| compound | symmetry | case | functional | remark | result |
|---|---|---|---|---|---|
| LaRhAsO | P4/nmm | (100) slab, 6.1 Å thin film | AM05 | doubtful: it includes the strain energy of another functional's geometry | E_surf 1.19 J m⁻² |
| FrRb2Ag3As2 | R-3m | neutral missing Rb atom (v_Rb), 32-atom simulation cell, with respect to the elemental phases | PET-MAD-S 1.6 (machine-learned potential) | - | energy of formation 1.38 eV |
| SrCu2Sn | R-3m | (11-20) slab, 4.4 Å thin film | DFT-r2SCAN | - | ionisation energy 3.50 eV |
| CdZn2S3 | R3m | (11-20) slab, 7.8 Å thin film | DFT-PBEsol | - | electron affinity χ 3.89 eV |